Simulation summary

[r²SCAN] β-Si3N4(0001) with 6.0 Si-H and 6.0 NH per nm², recoil ejection of NH from the surface, kick along the outward normal to the group NH as a whole, which has 2 N-Si bonds to the surface and whose N lies 1.22 Å below the highest atom, 1.50 nm² cell at 0 K: mean length of its N-Si bonds to the surface (before the kick) = 1.71 Å, N-H bond length within the group (before the kick) = 1.01 Å, total QTAIM charge of the group prior to recoil = -1.53 e, net Bader charge of the kicked nitrogen atom prior to recoil = -1.98 e, average QTAIM charge of the Si atoms directly bonded to it before the impulse = 3.03 e